Calculated properties

DFT (PBE) run on orthorhombic zirconium titanium molybdenum silicide ZrTi2MoSi8 in C222, uniaxial strain ε = -2.4% along [001] finished: longest Zr bond length in the first coordination shell = 2.867 angstrom, mean strain normal to the load axis = 0.405 %
r2SCAN meta-GGA run on monoclinic ordered Zr0.5Ti0.5VN2 in P2/m, biaxial ε∥ = +1.2%, (001) plane (remark: doubtful) finished: longest Zr bond length in the first coordination shell = 2.208 angstrom, relative change in the (001) interplanar spacing = -0.944 %
r2SCAN meta-GGA run on orthorhombic zirconium niobium tantalum silicide ZrNb2TaSi8 in C222, biaxial ε∥ = +1.2%, (001) plane finished: longest Zr bond length in the first coordination shell = 3.306 angstrom, relative change in the (001) interplanar spacing = -0.608 %
r2SCAN meta-GGA run on Hf2ZrRuN4 in Pmmm, +0.8% biaxial strain in the (001) plane finished: longest Zr bond length in the first coordination shell = 2.286 angstrom, relative change in the (001) interplanar spacing = -0.612 %
r2SCAN meta-GGA run on Hf3ZrTiN5 in Imm2, -0.75% biaxial strain in the (001) plane finished: longest Zr bond length in the first coordination shell = 2.306 angstrom, relative change in the (001) interplanar spacing = 0.519 %
DFT (PBEsol) run on orthorhombic sodium lanthanum zirconium oxide NaLaZr2O6 in Imm2 finished: longest Zr bond length in the first coordination shell = 2.127 angstrom
r²SCAN+D3(BJ) run on monoclinic ordered Zr0.5Ti0.5Se2 in P2/m, biaxial ε∥ = -1.2%, (100) plane finished: longest Zr bond length in the first coordination shell = 2.659 angstrom, relative change in the (100) interplanar spacing = 0.645 %
DFT (PBE) run on HfZr3C2N2 in Cm, -0.75% biaxial strain in the (100) plane finished: longest Zr bond length in the first coordination shell = 2.347 angstrom, relative change in the (100) interplanar spacing = 0.451 %
DFT (PBE) run on triclinic Zr2N2O in P1, uniaxial strain ε = -3% along [001] finished: longest Zr bond length in the first coordination shell = 2.513 angstrom, mean strain normal to the load axis = 0.734 %
DFT (PBE) run on orthorhombic zirconium sulfide Zr3S4 in Cmmm, biaxial ε∥ = +1.5%, (100) plane finished: longest Zr bond length in the first coordination shell = 2.674 angstrom, relative change in the (100) interplanar spacing = -1.395 %
DFT (PBEsol) run on Hf2Zr2Si3Ge in Pm, +1.2% biaxial strain in the (001) plane finished: longest Zr bond length in the first coordination shell = 2.973 angstrom, relative change in the (001) interplanar spacing = -1.066 %
DFT (PBE) run on monoclinic intermetallic ZrNb5 in P2/m, uniaxial strain ε = -0.75% along [010] finished: longest Zr bond length in the first coordination shell = 3.427 angstrom, mean strain normal to the load axis = 0.337 %
DFT (PBEsol) run on BaPbZr2O6 in Pmm2 finished: longest Zr bond length in the first coordination shell = 2.194 angstrom
DFT-LDA run on orthorhombic ZrHf2CN2 in Imm2, biaxial ε∥ = +1%, (001) plane finished: longest Zr bond length in the first coordination shell = 2.313 angstrom, relative change in the (001) interplanar spacing = -0.602 %
DFT-LDA run on orthorhombic ordered Hf0.5Zr0.5O2 in Pmmn, uniaxial strain ε = -1% along [100] finished: longest Zr bond length in the first coordination shell = 2.332 angstrom, mean strain normal to the load axis = 0.340 %
DFT (PBEsol) run on orthorhombic zirconium copper mercury germanide Zr4Cu4HgGe in Cmmm, biaxial ε∥ = +0.5%, (010) plane finished: longest Zr bond length in the first coordination shell = 3.240 angstrom, relative change in the (010) interplanar spacing = -0.449 %
r2SCAN meta-GGA run on monoclinic Zr5CN4 in C2/m, biaxial ε∥ = -0.8%, (100) plane finished: longest Zr bond length in the first coordination shell = 2.336 angstrom, relative change in the (100) interplanar spacing = 0.536 %
PBE+D3(BJ) run on monoclinic ordered Hf0.75Zr0.25S1.75Se0.25 in Cm, uniaxial strain ε = +2.4% along [010] finished: longest Zr bond length in the first coordination shell = 2.694 angstrom, mean strain normal to the load axis = -0.432 %
DFT (PBEsol) run on ZrTi7N4 in Cm, -1% biaxial strain in the (001) plane finished: longest Zr bond length in the first coordination shell = 2.177 angstrom, relative change in the (001) interplanar spacing = 1.032 %
DFT (PBEsol) run on monoclinic ZrO2 in P21/c, -1.2% uniaxial strain along [100] finished: longest Zr bond length in the first coordination shell = 2.244 angstrom, mean strain normal to the load axis = 0.273 %
DFT-LDA run on orthorhombic ordered PbZr0.5Ti0.5O3 in Amm2, uniaxial strain ε = +1% along [100] finished: longest Zr bond length in the first coordination shell = 2.257 angstrom, mean strain normal to the load axis = -0.331 %
DFT-LDA run on orthorhombic ordered Ba0.5Sr0.5ZrO3 in Pmm2 finished: longest Zr bond length in the first coordination shell = 2.118 angstrom
DFT (PBEsol) run on Zr2CoNiIn in Cmmm, -1.5% biaxial strain in the (001) plane finished: longest Zr bond length in the first coordination shell = 2.688 angstrom, relative change in the (001) interplanar spacing = 1.789 %
DFT (PBE) run on monoclinic zirconium tantalum carbide ZrTa4C5 in C2/m, biaxial ε∥ = +1.2%, (001) plane finished: longest Zr bond length in the first coordination shell = 2.330 angstrom, relative change in the (001) interplanar spacing = -0.605 %